formula & system & method & remark & built-in potential at zero displacement field (top minus bottom electron barrier) [V] \\
\hline
shorted metal/AlN/metal structure ((0001)-oriented wurtzite film, Ru(0001) electrodes) & 8 cation planes thick, hcp Ru strained to fit the film, abrupt single-domain model, with 2/3 N added for each outermost cation at its top interface & RPBE on r²SCAN+rVV10 geometries & not checked against measurements; such voltages were far off in lab checks, mostly with the wrong sign & -0.65 \\
zero-bias junction of w-Al$_{0.67}$Sc$_{0.33}$N(0001) with Ti-terminated TiN(111) on both sides & 8 cation planes thick, ordered alloy with zigzag chains of the rarer cation, rock-salt TiN strained to fit the film, abrupt single-domain model, with Al in place of all the outermost cations at its top interface & TASK on r²SCAN+rVV10 geometries & not checked against measurements; the electrode is strained by up to 5.6%; such voltages were far off in lab checks, mostly with the wrong sign & 0.07 \\
zero-bias MIM junction of FE ZrO$_{2}$(001) (Pca2_1) with W(110) on both sides & 8 cation planes thick, bcc W strained to fit the film, abrupt single-domain model, polarization counted from cubic fluorite, with 1/2 O removed for each outermost cation at its top interface & RPBE on r²SCAN+rVV10 geometries & not checked against measurements; such voltages were far off in lab checks, mostly with the wrong sign & -0.31 \\
a shorted capacitor of polar (Pca21) Hf0.5Zr0.5O2 (001) between Si-ended CoSi2(001) electrodes & 8 cation planes thick, ordered alloy, fluorite-type CoSi2 strained to fit the film, abrupt single-domain model, polarization counted from cubic fluorite, with 1/2 H added for each outermost cation at its top interface & PBEsol on r²SCAN+rVV10 geometries & not checked against measurements; the electrode is strained by up to 5.1%; such voltages were far off in lab checks, mostly with the wrong sign & -0.28 \\